{"formula": "bixbyite In2O3", "sg": "Ia-3", "case": "interstitial Mn, in the lowest form on its migration path", "xc": "r2SCAN", "remark": "not checked against measurements", "relaxation volume (charge +2, Fermi level at the valence band top) [Å³]": 10.6, "relaxation volume (charge +2, Fermi level at the conduction band bottom) [Å³]": 21.4}
{"formula": "gallium(III) nitride", "case": "Li_Ga center, in its lowest form at each charge", "xc": "DD-r²SCAN", "remark": "not checked against measurements", "relaxation volume (charge -2, Fermi level at the valence band top) [Å³]": 1.7, "relaxation volume (charge -2, Fermi level at the conduction band bottom) [Å³]": -10.3, "slope of the formation energy with tensile biaxial strain in the (001) plane (charge -2, Fermi level at the valence band top) [meV/%]": 10, "slope of the formation energy with tensile strain under uniaxial stress along [100] (charge -2, Fermi level at the valence band top) [meV/%]": 3}
{"formula": "4H-SiC", "sg": "P63mc", "case": "N on C's site next to O on C's site, in its lowest form at each charge", "xc": "r2SCAN", "remark": "the pair may not be bound; not checked against measurements", "relaxation volume (charge +2, Fermi level at the valence band top) [Å³]": -0.8, "relaxation volume (charge +2, Fermi level at the conduction band bottom) [Å³]": -0.1, "slope of the formation energy with tensile biaxial strain in the (001) plane (charge +2, Fermi level at the valence band top) [meV/%]": -108, "slope of the formation energy with tensile strain under uniaxial stress along [100] (charge +2, Fermi level at the valence band top, minimum over orientations) [meV/%]": -109, "slope of the formation energy with tensile strain under uniaxial stress along [100] (charge +2, Fermi level at the valence band top, maximum over orientations) [meV/%]": 38}
{"formula": "wurtzite AlN", "sg": "P63mc", "case": "interstitial H, in its lowest form at each charge", "xc": "HSE06", "remark": "not checked against measurements", "relaxation volume (charge -1, Fermi level at the valence band top) [Å³]": 4.0, "relaxation volume (charge -1, Fermi level at the conduction band bottom) [Å³]": -3.0, "slope of the formation energy with tensile biaxial strain in the (001) plane (charge -1, Fermi level at the valence band top) [meV/%]": -124, "slope of the formation energy with tensile strain under uniaxial stress along [100] (charge -1, Fermi level at the valence band top) [meV/%]": -44}
{"formula": "ferroelectric orthorhombic hafnia", "case": "K_i center, in the lowest form on its migration path", "xc": "r2SCAN", "remark": "a rival form or path lies close; not checked against measurements", "relaxation volume (charge +1, Fermi level at the valence band top) [Å³]": 18.7, "relaxation volume (charge +1, Fermi level at the conduction band bottom) [Å³]": 20.4}
{"formula": "diamond cubic Si", "sg": "Fd-3m", "case": "Co on Si's site, in its lowest form at each charge", "xc": "DD-r²SCAN", "relaxation volume (charge 0) [Å³]": -5.1, "slope of the formation energy with tensile biaxial strain in the (001) plane (charge 0, minimum over orientations) [meV/%]": -7, "slope of the formation energy with tensile biaxial strain in the (001) plane (charge 0, maximum over orientations) [meV/%]": 134, "slope of the formation energy with tensile strain under uniaxial stress along [110] (charge 0, minimum over orientations) [meV/%]": -3, "slope of the formation energy with tensile strain under uniaxial stress along [110] (charge 0, maximum over orientations) [meV/%]": 63}
{"formula": "magnesia", "case": "H_i center, in the lowest form on its migration path", "xc": "HSE06", "remark": "a rival form or path lies close; not checked against measurements", "relaxation volume (charge +1, Fermi level at the valence band top) [Å³]": 4.8, "relaxation volume (charge +1, Fermi level at the conduction band bottom) [Å³]": 15.1}
{"formula": "anatase titania", "sg": "I4_1/amd, tetragonal", "case": "Cr_Ti center, in its lowest form at each charge", "xc": "HSE06", "remark": "not checked against measurements", "relaxation volume (charge -1, Fermi level at the valence band top) [Å³]": -0.3, "relaxation volume (charge -1, Fermi level at the conduction band bottom) [Å³]": -0.1}
{"formula": "β-Ga2O3", "sg": "C2/m", "case": "Al on Ga's site next to a vacancy of Ga, in the lowest form on its migration path", "xc": "HSE06", "remark": "depends on the cell's size; a rival form or path lies close; not checked against measurements", "relaxation volume (charge -3, Fermi level at the valence band top) [Å³]": 1.4, "relaxation volume (charge -3, Fermi level at the conduction band bottom) [Å³]": -20.8}
{"formula": "sapphire (aluminum oxide)", "case": "V_Al-F_O, in its lowest form at each charge", "xc": "DD-r²SCAN", "remark": "not checked against measurements", "relaxation volume (charge -1, Fermi level at the valence band top) [Å³]": 3.6, "relaxation volume (charge -1, Fermi level at the conduction band bottom) [Å³]": -4.4}
{"formula": "hexagonal lanthana", "case": "Sb_i center, in the lowest form on its migration path", "xc": "r2SCAN", "remark": "not checked against measurements", "relaxation volume (charge -1, Fermi level at the valence band top) [Å³]": 45.0, "relaxation volume (charge -1, Fermi level at the conduction band bottom) [Å³]": 44.7}
{"formula": "α-quartz silicon dioxide", "sg": "P3_221, trigonal", "case": "Al_Si center, in its lowest form at each charge", "xc": "HSE06", "remark": "not checked against measurements", "relaxation volume (charge -1, Fermi level at the valence band top) [Å³]": 11.1, "relaxation volume (charge -1, Fermi level at the conduction band bottom) [Å³]": -5.8, "slope of the formation energy with tensile biaxial strain in the (001) plane (charge -1, Fermi level at the valence band top) [meV/%]": -46, "slope of the formation energy with tensile strain under uniaxial stress along [100] (charge -1, Fermi level at the valence band top, minimum over orientations) [meV/%]": -30, "slope of the formation energy with tensile strain under uniaxial stress along [100] (charge -1, Fermi level at the valence band top, maximum over orientations) [meV/%]": -6}
{"formula": "HZO", "sg": "Pc, monoclinic", "case": "N_i center, an ordered alloy, in its lowest form at each charge", "xc": "r2SCAN", "remark": "the same atoms are lower as another defect; not checked against measurements", "relaxation volume (charge -3, Fermi level at the valence band top) [Å³]": 12.0, "relaxation volume (charge -3, Fermi level at the conduction band bottom) [Å³]": 5.8, "slope of the formation energy with tensile biaxial strain in the (001) plane (charge -3, Fermi level at the valence band top) [meV/%]": -77, "slope of the formation energy with tensile strain under uniaxial stress along [100] (charge -3, Fermi level at the valence band top) [meV/%]": 29}
{"formula": "cubic calcium fluoride", "case": "V_F center, in its lowest form at each charge", "xc": "DD-r²SCAN", "remark": "not checked against measurements", "relaxation volume (charge 0) [Å³]": 1.3}